Simulation summary

Within PET-MAD-S 1.6+D3(BJ) (machine-learned potential), Zr substituting for Y (site 3 of 3) in Y3In2Al2GaN8 (Cm) (1 in 6) is found to have a substitution energy E_sub of -0.65 eV.

Within SevenNet-l3i5 (machine-learned potential), Ni_Li in tetragonal Li2FeCoP2 (lithium iron cobalt phosphide) (P-4m2, No. 115) (1 in 8) is found to have a substitution energy E_sub of 0.69 eV.

Cd_Ga (site 1 of 2) in monoclinic ordered In0.5GaAl0.5O3 (Cm, No. 8) (1 in 6) was studied in DFT (PBEsol), where its substitution energy E_sub equals 4.38 eV.

Au_Ni in rhombohedral MnNiTi2O6 (manganese nickel titanium oxide) (R3, No. 146) (1 in 4) was studied in DFT (r2SCAN), where its substitution energy E_sub equals 3.83 eV.

Hg_Ga in trigonal ordered In0.75Ga0.25Se0.75S0.25 (P3m1, No. 156) (under -1.6% of biaxial strain in the (0001) plane (on the ordered crystal's own axes), 1 in 4) was studied in PBEsol+D3(BJ) (remark: doubtful: it includes the strain energy of another functional's geometry), where its substitution energy E_sub equals 0.96 eV.

S substituting for P (site 2 of 2) in Ga5P2As3 (R3m) (1 in 8) was studied in r2SCAN+D4+SOC (remark: doubtful: it includes the strain energy of another functional's geometry), where its substitution energy E_sub equals 0.56 eV.

Within MACE-MPA-0 (machine-learned potential), Sn_Si in MnP-type NiSi (Pnma, No. 62) (1 in 16) is found to have a substitution energy E_sub of 1.27 eV.

Within PBE+D3(BJ), Cl_S (site 2 of 8) in triclinic ordered TaW0.5Mo0.5S4 (P1, No. 1) (1 in 16) is found to have a substitution energy E_sub of -0.34 eV.